[r2SCAN meta-GGA] gallium(III) arsenide (GaAs), Si–Se complex (Si_As–Se_As), charge 0, Cs symmetry, local vibrational mode: the highest of 3: change in harmonic wavenumber when the defect's silicon-28 atom is replaced by silicon-30 = -10.7 cm-1